Simulation summary

Crystal  System  Method  Remark  Result
the aqueous cleavage of the Si-N bond of Si(NHSiH3)2(NH2)-NH2 (a cluster model of silicon nitride) by acid hydrolysis with H3O⁺  3 further explicit waters, etchant at 1 mol/L, associative path  DLPNO-CCSD(T)/CBS//B3LYP-D4 plus ωB97M-V/SMD solvation  this method missed its lab check; in ωB97M-V/SMD it lies below a neighboring minimum, so is no barrier from that side  Gibbs free energy change from the isolated reactants to the second transition state (hydrogen transfer) at 25 °C 3.6 kJ/mol
Ge-H bond oxidation by aqueous HO2⁻ (SiGe cluster model Ge(SiH3)F2-H)  multistep oxidation in 1 M etchant with 3 extra explicit solvent waters  ωB97M-V/SMD//B3LYP-D4  this method missed its lab check; probably too high, as this functional overestimates saddles with a long O-O bond  relative free energy ΔG of transition state 2 (H–O formation with rupture of Ge–H and O–O) at 25 °C with the separated reactants taken as zero 83.0 kJ/mol
aqueous cleavage of the Si-N bond of Si(OH)3-N(SiH3)2 (a cluster model of silicon nitride) by water (helped by NH4⁺)  explicit solvation by 3 further H2O, 1 mol dm⁻³ etchant, by an associative mechanism  ωB97M-V/SMD//B3LYP-D4  this method missed its lab check; in ωB97M-V/SMD it lies below a neighboring minimum, so is no barrier from that side  Gibbs free energy of TS2 (Si–N bond cleavage with 2 H transfers) relative to the separated reactants at 25 °C 85.5 kJ/mol
H3PO4-assisted aqueous-phase reaction GeH2(GeH3)-GeH3 + H2O (Ge–Ge cleavage, Ge cluster model)  3 additional explicit water molecules, 1 M etchant, direct pathway without adduct formation  r2SCAN-D4/SMD//B3LYP-D4  this method missed its lab check; in ωB97M-V/SMD it lies below a neighboring minimum, so is no barrier from that side  Gibbs free energy change from the isolated reactants to the second transition state (hydrogen transfer) at 25 °C 148.1 kJ/mol
Ge-H bond cleavage in Ge(SiH3)(OH)2-H (a cluster model of SiGe) by F⁻ in aqueous solution  explicit solvation by 3 further H2O, 1 mol dm⁻³ etchant, by an associative mechanism  LC-ωPBE-D3(BJ)/SMD//B3LYP-D4  this method missed its lab check; no saddle was found, so a constrained structure stands in for it; in ωB97M-V/SMD it lies below a neighboring minimum, so is no barrier from that side  Gibbs energy at 25 °C of the second transition state, where the germanium–hydrogen bond breaks, referenced to infinitely separated reactants 135.9 kJ/mol
Si–N bond cleavage by F⁻ in the silicon nitride cluster model Si(NHSiH3)2(OH)-NHSiH3 in aqueous solution  explicit solvation by 3 further H2O, 1 mol dm⁻³ etchant, by an associative mechanism  ωB97M-V/SMD//B3LYP-D4  this method missed its lab check; in ωB97M-V/SMD it lies below a neighboring minimum, so is no barrier from that side  Gibbs free energy change from the isolated reactants to the second transition state (hydrogen transfer) at 25 °C 61.1 kJ/mol; relative Gibbs energy of TS3 (Si-N scission and H transfer, 25 °C, separated reactants = 0) 64.0 kJ/mol
the aqueous cleavage of the Si-N bond of SiF3-N(SiH3)2 (a cluster model of silicon nitride) by water (helped by H3PO4)  3 further explicit waters, etchant at 1 mol/L, associative path  r2SCAN-D4/SMD//B3LYP-D4  this method missed its lab check; in ωB97M-V/SMD it lies below a neighboring minimum, so is no barrier from that side  G(TS2, 2 H transfers) − G(separated reactants) at 25 °C 15.1 kJ/mol
reaction in which HF cleaves the B–O bond of the borosilicate glass model fragment BF2-OSi(OH)3 in an aqueous medium  explicit solvation by 3 further H2O, 1 mol dm⁻³ etchant, by an associative mechanism  r2SCAN-D4/SMD//B3LYP-D4  this method missed its lab check; no saddle was found, so a constrained structure stands in for it  ΔG‡ of the second TS (B–O scission with H transfer, 25 °C) measured from the separated reactants 37.4 kJ/mol